At the DFT-PBEsol level, L12 Pt3Al shows a volume of 14.5 Å³ per atom.
At the DFT-PBE level, zinc-blende MgSe (F-43m) shows a volume of 26.9 Å³ per atom.